Calculated properties

rev-vdW-DF2 gives CH3CH(CH3)CH(CH3)CH3 adsorbed on Al/Ru-terminated RuAl(110) a zero-point energy change on adsorption of -0.05 eV, a net Bader charge on the adsorbate of -0.01 e, a work function change on adsorption (one adsorbate per 1.01 nm²) of -0.62 eV and a highest harmonic wavenumber of the adsorbate of 3022 cm-1.
rev-vdW-DF2 predicts that MeCpH adsorbed on Al-terminated D023-ZrAl3(110) (MeCpH: 1-methylcyclopentadiene) has a zero-point energy change on adsorption of 0.02 eV, a net Bader charge on the adsorbate of -1.09 e, a work function change on adsorption (one adsorbate per 1.47 nm²) of 0.00 eV and a highest harmonic wavenumber of the adsorbate of 3101 cm-1.
rev-vdW-DF2 predicts that CHCCHCO adsorbed on Rh(100) has a zero-point energy change on adsorption of 0.02 eV, a net Bader charge on the adsorbate of -0.60 e, a work function change on adsorption (one adsorbate per 1.16 nm²) of -0.06 eV and a highest harmonic wavenumber of the adsorbate of 3007 cm-1.
rev-vdW-DF2 gives Si2H6* on NiSi(010) (Ni/Si termination, cell with b < a < c) (remark: an adsorbate has partly split) a zero-point energy change on adsorption of 0.03 eV, a net Bader charge on the adsorbate of 0.13 e and a work function change on adsorption (one adsorbate per 1.16 nm²) of -0.14 eV.